DFT results

HSE06@PBE run on SnSi5Ge6 [Cm], [100] axis strained uniaxially by +2.4% finished: calculated direct band gap = 0.894 eV